Calculated properties

AuS2Ta (P-6m2, no. 187) was studied in r2SCAN meta-GGA, where its slope of ω(P) for the highest-energy phonon equals 5.0 cm-1/GPa, its −d ln ω_max/d ln V equals 1.22, its minimum mode Grüneisen parameter for frequencies at or above 50 cm-1 equals -0.4 and its elastic bulk modulus equals 111 GPa.
La2O9W2 (P-1, no. 2) was studied in r2SCAN meta-GGA, where its slope of ω(P) for the highest-energy phonon equals 3.7 cm-1/GPa, its −d ln ω_max/d ln V equals 0.40 and its elastic bulk modulus equals 97 GPa.
MoPt2-type Pt2V was studied in r2SCAN meta-GGA, where its slope of ω(P) for the highest-energy phonon equals 2.4 cm-1/GPa, its −d ln ω_max/d ln V equals 2.48, its minimum mode Grüneisen parameter for frequencies at or above 50 cm-1 equals 2.3 and its elastic bulk modulus equals 238 GPa.
Fe3Pt2 (P4/mmm, no. 123) was studied in r2SCAN meta-GGA, where its slope of ω(P) for the highest-energy phonon equals 2.5 cm-1/GPa, its −d ln ω_max/d ln V equals 1.70, its minimum mode Grüneisen parameter for frequencies at or above 50 cm-1 equals 1.7 and its elastic bulk modulus equals 208 GPa.
Within r2SCAN+rVV10, SSeW (P-3m1, no. 164) is found to have a slope of ω(P) for the highest-energy phonon of 4.0 cm-1/GPa, a −d ln ω_max/d ln V of 0.38, a minimum mode Grüneisen parameter for frequencies at or above 50 cm-1 of 0.16 and an elastic bulk modulus of 41 GPa.
Within r2SCAN meta-GGA, AgInO8Se2 (C2/m, no. 12) is found to have a slope of ω(P) for the highest-energy phonon of 6.7 cm-1/GPa, a −d ln ω_max/d ln V of 0.20, a minimum mode Grüneisen parameter for frequencies at or above 50 cm-1 of -2.2 and an elastic bulk modulus of 29 GPa.
Within r2SCAN meta-GGA, CaMg3O4 (Cmmm, no. 65) is found to have a slope of ω(P) for the highest-energy phonon of 4.6 cm-1/GPa, a −d ln ω_max/d ln V of 1.16, a minimum mode Grüneisen parameter for frequencies at or above 50 cm-1 of 0.94 and an elastic bulk modulus of 149 GPa.
Ag2GaInS4 (I-4, no. 82) was studied in r2SCAN meta-GGA, where its slope of ω(P) for the highest-energy phonon equals 6.1 cm-1/GPa, its −d ln ω_max/d ln V equals 1.12, its minimum mode Grüneisen parameter for frequencies at or above 50 cm-1 equals 0.3 and its elastic bulk modulus equals 63 GPa.
O7PbTi3 (P2_1/m, no. 11) was studied in r2SCAN meta-GGA, where its slope of ω(P) for the highest-energy phonon equals 5.7 cm-1/GPa, its −d ln ω_max/d ln V equals 1.02, its minimum mode Grüneisen parameter for frequencies at or above 50 cm-1 equals -0.36 and its elastic bulk modulus equals 147 GPa.
Within r2SCAN meta-GGA, GaReSi (P4/nmm, no. 129) is found to have a slope of ω(P) for the highest-energy phonon of 2.4 cm-1/GPa, a −d ln ω_max/d ln V of 1.18, a minimum mode Grüneisen parameter for frequencies at or above 50 cm-1 of 1.07 and an elastic bulk modulus of 221 GPa.
P2YbZn2 (P-3m1, no. 164) was studied in r2SCAN meta-GGA, where its slope of ω(P) for the highest-energy phonon equals 4.5 cm-1/GPa, its −d ln ω_max/d ln V equals 1.17, its minimum mode Grüneisen parameter for frequencies at or above 50 cm-1 equals 1.0 and its elastic bulk modulus equals 78 GPa.
Within r2SCAN meta-GGA, AgZnScF6 (P-31c) is found to have a slope of ω(P) for the highest-energy phonon of 4.5 cm-1/GPa, a −d ln ω_max/d ln V of 0.35, a minimum mode Grüneisen parameter for frequencies at or above 50 cm-1 of -3.6 and an elastic bulk modulus of 43 GPa.
Within r2SCAN meta-GGA, AgCeGe (P6_3mc, no. 186) is found to have a slope of ω(P) for the highest-energy phonon of 3.7 cm-1/GPa, a −d ln ω_max/d ln V of 1.36, a minimum mode Grüneisen parameter for frequencies at or above 50 cm-1 of 1.1 and an elastic bulk modulus of 69 GPa.
Within r2SCAN meta-GGA, CuGeLa3S7 (P6_3, no. 173) is found to have a slope of ω(P) for the highest-energy phonon of 5.2 cm-1/GPa, a −d ln ω_max/d ln V of 0.80, a minimum mode Grüneisen parameter for frequencies at or above 50 cm-1 of 0.5 and an elastic bulk modulus of 64 GPa.
In experiments on Bi12GeO20 (I23), the bulk modulus is 63.3 GPa. Within r2SCAN meta-GGA, sillenite Bi12GeO20 is found to have a slope of ω(P) for the highest-energy phonon of 6.3 cm-1/GPa, a −d ln ω_max/d ln V of 0.56, a minimum mode Grüneisen parameter for frequencies at or above 50 cm-1 of 0.13 and an elastic bulk modulus of 63 GPa.
Ba3SiS5 (Pnma) was studied in r2SCAN+rVV10, where its slope of ω(P) for the highest-energy phonon equals 6.9 cm-1/GPa, its −d ln ω_max/d ln V equals 0.55, its minimum mode Grüneisen parameter for frequencies at or above 50 cm-1 equals 0.37 and its elastic bulk modulus equals 45 GPa.
Mg2MoO4 (P4_122, no. 91) was studied in r2SCAN+U, where its slope of ω(P) for the highest-energy phonon equals 4.3 cm-1/GPa, its −d ln ω_max/d ln V equals 0.93, its minimum mode Grüneisen parameter for frequencies at or above 50 cm-1 equals -1.01 and its elastic bulk modulus equals 151 GPa.
B2Ba2CaO6 (C2/m, no. 12) was studied in r2SCAN meta-GGA, where its slope of ω(P) for the highest-energy phonon equals 5.7 cm-1/GPa, its −d ln ω_max/d ln V equals 0.37, its minimum mode Grüneisen parameter for frequencies at or above 50 cm-1 equals -0.15 and its elastic bulk modulus equals 79 GPa.
Within r2SCAN meta-GGA, Ba2O4Ta (I4/mmm, no. 139) is found to have a slope of ω(P) for the highest-energy phonon of 9.3 cm-1/GPa, a −d ln ω_max/d ln V of 2.14, a minimum mode Grüneisen parameter for frequencies at or above 50 cm-1 of 0.49 and an elastic bulk modulus of 124 GPa.
Within r2SCAN meta-GGA, AgAlCd2O4 (I-42m, no. 121) is found to have a slope of ω(P) for the highest-energy phonon of 8.6 cm-1/GPa, a −d ln ω_max/d ln V of 1.31, a minimum mode Grüneisen parameter for frequencies at or above 50 cm-1 of -3.6 and an elastic bulk modulus of 108 GPa.
Within r2SCAN meta-GGA, X2-O5Sc2Si is found to have a slope of ω(P) for the highest-energy phonon of 5.1 cm-1/GPa, a −d ln ω_max/d ln V of 0.63 and an elastic bulk modulus of 126 GPa.
Within r2SCAN meta-GGA, Eu2Ga3Ir (P6_3/mmc, no. 194) is found to have a slope of ω(P) for the highest-energy phonon of 3.5 cm-1/GPa, a −d ln ω_max/d ln V of 1.24, a minimum mode Grüneisen parameter for frequencies at or above 50 cm-1 of 0.5 and an elastic bulk modulus of 77 GPa.
Within r2SCAN meta-GGA, HfS (I4_1md, no. 109) is found to have a slope of ω(P) for the highest-energy phonon of 3.1 cm-1/GPa, a −d ln ω_max/d ln V of 1.37, a minimum mode Grüneisen parameter for frequencies at or above 50 cm-1 of 1.37 and an elastic bulk modulus of 161 GPa.
Within r2SCAN meta-GGA, RbLi7Si2O8 (C2/m) is found to have a slope of ω(P) for the highest-energy phonon of 4.2 cm-1/GPa, a −d ln ω_max/d ln V of 0.31 and an elastic bulk modulus of 69 GPa.
Within r2SCAN meta-GGA, Ga5W2 (P4/mbm, no. 127) is found to have a slope of ω(P) for the highest-energy phonon of 2.9 cm-1/GPa, a −d ln ω_max/d ln V of 1.70, a minimum mode Grüneisen parameter for frequencies at or above 50 cm-1 of 0.4 and an elastic bulk modulus of 156 GPa.
BiCaO3 (R3, no. 146) was studied in r2SCAN meta-GGA, where its slope of ω(P) for the highest-energy phonon equals 7.3 cm-1/GPa, its −d ln ω_max/d ln V equals 1.17, its minimum mode Grüneisen parameter for frequencies at or above 50 cm-1 equals 0.45 and its elastic bulk modulus equals 95 GPa.
ZnZrO3 (R-3c) was studied in r2SCAN meta-GGA, where its slope of ω(P) for the highest-energy phonon equals 5.4 cm-1/GPa, its −d ln ω_max/d ln V equals 1.39, its minimum mode Grüneisen parameter for frequencies at or above 50 cm-1 equals -5.6 and its elastic bulk modulus equals 187 GPa.
Ag2BInSe4 (I-4, no. 82) was studied in r2SCAN meta-GGA, where its slope of ω(P) for the highest-energy phonon equals 10.7 cm-1/GPa, its −d ln ω_max/d ln V equals 1.25, its minimum mode Grüneisen parameter for frequencies at or above 50 cm-1 equals 0.7 and its elastic bulk modulus equals 62 GPa.
Cu3Au-type Mn3Sb was studied in r2SCAN meta-GGA, where its slope of ω(P) for the highest-energy phonon equals 5.9 cm-1/GPa, its −d ln ω_max/d ln V equals 1.86, its minimum mode Grüneisen parameter for frequencies at or above 50 cm-1 equals 1.7 and its elastic bulk modulus equals 69 GPa.
Within r2SCAN+rVV10, Ge4Se3S (P-1) is found to have a slope of ω(P) for the highest-energy phonon of 0.6 cm-1/GPa, a −d ln ω_max/d ln V of 0.06, a minimum mode Grüneisen parameter for frequencies at or above 50 cm-1 of -0.26 and an elastic bulk modulus of 26 GPa.
Within r2SCAN meta-GGA, Hg2Mg (I4/mmm, no. 139) is found to have a slope of ω(P) for the highest-energy phonon of 6.0 cm-1/GPa, a −d ln ω_max/d ln V of 1.40, a minimum mode Grüneisen parameter for frequencies at or above 50 cm-1 of 1.4 and an elastic bulk modulus of 48 GPa.
γ-O8P2Zn3 was studied in r2SCAN meta-GGA, where its slope of ω(P) for the highest-energy phonon equals 5.5 cm-1/GPa, its −d ln ω_max/d ln V equals 0.36, its minimum mode Grüneisen parameter for frequencies at or above 50 cm-1 equals -0.9 and its elastic bulk modulus equals 74 GPa.